Relaxed structures from a DFT study of SiI2N(CH3)2 adsorbed on Si/Ti-terminated C54-TiSi2(131) (axes a < b < c)

They can include metastable forms and reference structures, such as a clean host or a free molecule. Learned potentials proposed many of the starting structures, and made any amorphous part.

A slab (C2H6I2NSi49Ti24), relaxed in rev-vdW-DF2 with the first 36 atoms held:
84
Lattice="11.2998 0 0 -0.3276 9.7828 0 0 0 25" pbc="T T F"
Ti 2.534 0.134 6.02
Si -0.004 1.211 6
Si 8.731 2.317 6.04
Ti 6.192 3.394 6.02
Si 3.653 4.472 6
Si 1.088 5.578 6.04
Ti 9.849 6.655 6.02
Si 7.311 7.733 6
Si 4.746 8.839 6.04
Si 6.667 0.95 6.575
Si 4.103 2.057 6.615
Ti 1.564 3.134 6.596
Si 10.325 4.211 6.575
Si 7.76 5.317 6.615
Ti 5.221 6.395 6.596
Si 2.682 7.472 6.575
Si 0.117 8.578 6.615
Ti 8.879 9.656 6.596
Si 4.083 0.167 8.302
Si 1.518 1.274 8.342
Ti 10.279 2.351 8.322
Si 7.74 3.428 8.302
Si 5.175 4.535 8.342
Ti 2.636 5.612 8.322
Si 0.098 6.689 8.302
Si 8.832 7.796 8.342
Ti 6.294 8.873 8.322
Si 8.189 1.013 8.918
Ti 5.651 2.09 8.898
Si 3.112 3.168 8.878
Si 0.547 4.274 8.918
Ti 9.308 5.351 8.898
Si 6.769 6.428 8.878
Si 4.204 7.535 8.918
Ti 1.666 8.612 8.898
Si 10.427 9.69 8.878
Si 0.51 2.381 10.614
Ti 6.715 4.577 10.645
Si 4.167 5.656 10.611
Si 7.835 8.9 10.622
Si 5.591 0.266 10.693
Ti 3.041 1.333 10.684
Si 9.258 3.509 10.671
Si 1.618 6.78 10.683
Ti 10.363 7.85 10.669
Ti 9.728 1.032 11.227
Si 7.22 2.152 11.204
Ti 2.083 4.298 11.186
Si 10.889 5.401 11.176
Si 3.237 8.673 11.181
Si 0.943 0 11.284
Si 4.616 3.264 11.268
Si 8.293 6.49 11.28
Ti 5.742 7.571 11.258
Ti 7.127 0.303 12.891
Ti 10.789 3.525 12.869
Si 8.334 4.558 12.896
Si 5.599 5.659 12.857
Ti 3.154 6.806 12.904
Si 0.697 7.796 12.891
Si 4.667 1.333 12.952
Si 1.96 2.473 12.959
Si 9.322 8.972 12.994
Ti 2.537 0.011 13.443
Si 7.276 7.605 13.446
Si -0.034 1.048 13.515
Si 8.755 2.105 13.527
Ti 6.215 3.302 13.529
Si 3.553 4.307 13.482
Si 1.113 5.347 13.489
Ti 9.891 6.491 13.534
Si 4.675 8.72 13.508
Si 7.622 6.717 15.585
N 9.438 6.465 15.739
H 9.518 4.339 15.945
H 9.778 8.579 15.915
H -0.077 7.548 16.12
I 6.507 4.411 16.165
C 10.146 7.637 16.34
C 9.905 5.238 16.44
H 11.004 5.209 16.399
H 9.998 7.654 17.433
H 9.581 5.247 17.496
I 6.894 8.082 17.594

A slab (C2H6I2NSi49Ti24), relaxed in rev-vdW-DF2 with the first 36 atoms held:
84
Lattice="11.2998 0 0 -0.3276 9.7828 0 0 0 25" pbc="T T F"
Ti 2.534 0.134 6.02
Si -0.004 1.211 6
Si 8.731 2.317 6.04
Ti 6.192 3.394 6.02
Si 3.653 4.472 6
Si 1.088 5.578 6.04
Ti 9.849 6.655 6.02
Si 7.311 7.733 6
Si 4.746 8.839 6.04
Si 6.667 0.95 6.575
Si 4.103 2.057 6.615
Ti 1.564 3.134 6.596
Si 10.325 4.211 6.575
Si 7.76 5.317 6.615
Ti 5.221 6.395 6.596
Si 2.682 7.472 6.575
Si 0.117 8.578 6.615
Ti 8.879 9.656 6.596
Si 4.083 0.167 8.302
Si 1.518 1.274 8.342
Ti 10.279 2.351 8.322
Si 7.74 3.428 8.302
Si 5.175 4.535 8.342
Ti 2.636 5.612 8.322
Si 0.098 6.689 8.302
Si 8.832 7.796 8.342
Ti 6.294 8.873 8.322
Si 8.189 1.013 8.918
Ti 5.651 2.09 8.898
Si 3.112 3.168 8.878
Si 0.547 4.274 8.918
Ti 9.308 5.351 8.898
Si 6.769 6.428 8.878
Si 4.204 7.535 8.918
Ti 1.666 8.612 8.898
Si 10.427 9.69 8.878
Si 0.518 2.383 10.626
Si 4.18 5.636 10.63
Si 7.832 8.904 10.627
Si 5.606 0.252 10.674
Ti 3.048 1.325 10.677
Si 9.26 3.518 10.687
Ti 6.714 4.582 10.657
Si 1.61 6.777 10.684
Ti 10.362 7.853 10.651
Ti 9.727 1.038 11.211
Si 7.228 2.147 11.182
Ti 2.095 4.283 11.213
Si 10.887 5.41 11.207
Ti 5.741 7.555 11.189
Si 3.217 8.672 11.197
Si 4.62 3.25 11.28
Si 8.275 6.516 11.286
Si 0.624 9.777 11.279
Ti 7.16 0.284 12.885
Si 4.671 1.265 12.907
Ti 10.8 3.529 12.899
Si 8.328 4.54 12.882
Ti 3.143 6.793 12.896
Si 0.659 7.819 12.872
Si 1.969 2.448 12.978
Si 5.675 5.716 12.97
Si 9.329 8.982 12.963
Ti 6.21 3.247 13.448
Si 7.278 7.559 13.421
Si 11.239 1.053 13.493
Si 8.745 2.122 13.542
Si 3.684 4.268 13.453
Si 1.072 5.391 13.477
Si 4.866 8.62 13.457
Ti 9.844 6.527 13.593
Ti 2.213 9.768 13.572
Si 3.424 7.672 15.179
N 2.634 9.268 15.683
H 4.755 0.615 15.9
H 0.748 8.296 15.939
I 9.628 6.497 16.213
C 3.791 0.482 16.407
H 3.262 1.449 16.44
H 1.144 0.191 16.544
C 1.381 9.032 16.452
I 4.597 6.844 17.247
H 3.979 0.139 17.439
H 1.617 8.657 17.463

A slab (C2H6I2NSi49Ti24), relaxed in rev-vdW-DF2 with the first 36 atoms held:
84
Lattice="11.2998 0 0 -0.3276 9.7828 0 0 0 25" pbc="T T F"
Ti 2.534 0.134 6.02
Si -0.004 1.211 6
Si 8.731 2.317 6.04
Ti 6.192 3.394 6.02
Si 3.653 4.472 6
Si 1.088 5.578 6.04
Ti 9.849 6.655 6.02
Si 7.311 7.733 6
Si 4.746 8.839 6.04
Si 6.667 0.95 6.575
Si 4.103 2.057 6.615
Ti 1.564 3.134 6.596
Si 10.325 4.211 6.575
Si 7.76 5.317 6.615
Ti 5.221 6.395 6.596
Si 2.682 7.472 6.575
Si 0.117 8.578 6.615
Ti 8.879 9.656 6.596
Si 4.083 0.167 8.302
Si 1.518 1.274 8.342
Ti 10.279 2.351 8.322
Si 7.74 3.428 8.302
Si 5.175 4.535 8.342
Ti 2.636 5.612 8.322
Si 0.098 6.689 8.302
Si 8.832 7.796 8.342
Ti 6.294 8.873 8.322
Si 8.189 1.013 8.918
Ti 5.651 2.09 8.898
Si 3.112 3.168 8.878
Si 0.547 4.274 8.918
Ti 9.308 5.351 8.898
Si 6.769 6.428 8.878
Si 4.204 7.535 8.918
Ti 1.666 8.612 8.898
Si 10.427 9.69 8.878
Si 0.511 2.394 10.621
Si 4.19 5.66 10.626
Si 7.826 8.889 10.62
Si 5.599 0.251 10.672
Ti 3.045 1.339 10.661
Si 9.256 3.515 10.687
Ti 6.713 4.577 10.67
Si 1.609 6.775 10.67
Ti 10.363 7.844 10.661
Ti 9.734 1.028 11.176
Si 7.22 2.137 11.201
Ti 2.087 4.313 11.188
Si 10.881 5.405 11.176
Si 3.189 8.682 11.182
Si 0.944 0.006 11.278
Si 4.612 3.273 11.273
Si 8.267 6.511 11.311
Ti 5.734 7.569 11.35
Ti 7.153 0.265 12.879
Si 4.625 1.314 12.862
Si 1.99 2.483 12.944
Ti 10.797 3.551 12.889
Si 8.335 4.51 12.93
Ti 3.166 6.796 12.873
Si 0.696 7.809 12.89
Si 5.654 5.639 12.994
Si 9.313 8.991 12.951
Ti 9.881 6.503 13.446
Si 11.236 1.055 13.456
Si 8.8 2.062 13.488
Si 3.56 4.315 13.491
Si 1.121 5.382 13.528
Si 7.413 7.523 13.514
Si 4.648 8.753 13.524
Ti 2.504 0.033 13.557
Ti 6.208 3.208 13.559
Si 4.366 9.594 15.676
N 2.872 0.113 15.773
H 2.861 2.241 15.96
H 2.151 7.796 15.957
H 0.724 8.865 16.123
I 5.843 2.243 16.216
H 1.32 1.43 16.34
C 2.414 1.362 16.439
C 1.793 8.75 16.368
H 2.678 1.351 17.511
H 1.919 8.735 17.463
I 5.03 8.312 17.75

A slab (C2H6I2NSi49Ti24), relaxed in rev-vdW-DF2 with the first 36 atoms held:
84
Lattice="11.2998 0 0 -0.3276 9.7828 0 0 0 25" pbc="T T F"
Ti 2.534 0.134 6.02
Si -0.004 1.211 6
Si 8.731 2.317 6.04
Ti 6.192 3.394 6.02
Si 3.653 4.472 6
Si 1.088 5.578 6.04
Ti 9.849 6.655 6.02
Si 7.311 7.733 6
Si 4.746 8.839 6.04
Si 6.667 0.95 6.575
Si 4.103 2.057 6.615
Ti 1.564 3.134 6.596
Si 10.325 4.211 6.575
Si 7.76 5.317 6.615
Ti 5.221 6.395 6.596
Si 2.682 7.472 6.575
Si 0.117 8.578 6.615
Ti 8.879 9.656 6.596
Si 4.083 0.167 8.302
Si 1.518 1.274 8.342
Ti 10.279 2.351 8.322
Si 7.74 3.428 8.302
Si 5.175 4.535 8.342
Ti 2.636 5.612 8.322
Si 0.098 6.689 8.302
Si 8.832 7.796 8.342
Ti 6.294 8.873 8.322
Si 8.189 1.013 8.918
Ti 5.651 2.09 8.898
Si 3.112 3.168 8.878
Si 0.547 4.274 8.918
Ti 9.308 5.351 8.898
Si 6.769 6.428 8.878
Si 4.204 7.535 8.918
Ti 1.666 8.612 8.898
Si 10.427 9.69 8.878
Si 0.516 2.386 10.617
Si 4.179 5.645 10.647
Si 7.833 8.911 10.622
Si 5.598 0.247 10.679
Ti 3.049 1.326 10.675
Si 9.251 3.521 10.687
Ti 6.71 4.592 10.679
Si 1.626 6.776 10.692
Ti 10.36 7.857 10.655
Ti 9.726 1.043 11.185
Si 7.226 2.145 11.179
Ti 2.095 4.278 11.202
Si 10.877 5.414 11.19
Ti 5.765 7.555 11.181
Si 3.228 8.66 11.204
Si 0.957 0 11.26
Si 4.616 3.253 11.284
Si 8.274 6.526 11.295
Si 0.639 7.849 12.847
Ti 7.131 0.274 12.885
Si 4.678 1.259 12.897
Ti 10.789 3.53 12.879
Si 8.336 4.553 12.911
Si 1.966 2.454 12.982
Si 5.649 5.745 12.978
Ti 3.1 6.824 12.982
Si 9.285 8.995 12.954
Si 11.205 1.05 13.443
Ti 6.203 3.259 13.445
Si 3.67 4.271 13.446
Si 1.062 5.384 13.425
Si 8.741 2.103 13.528
Si 7.28 7.567 13.504
Si 4.824 8.577 13.467
Ti 9.881 6.539 13.556
Ti 2.215 9.778 13.551
Si 2.38 7.532 15.335
N 2.307 9.37 15.723
H 4.445 9.412 15.946
H 0.212 9.696 16.02
I 10.887 6.907 16.126
H 3.939 1.191 16.218
C 3.877 0.101 16.372
C 1.496 0.161 16.491
H 1.605 1.258 16.512
I 3.425 6.518 17.424
H 1.175 9.565 17.527
H 3.524 9.667 17.452
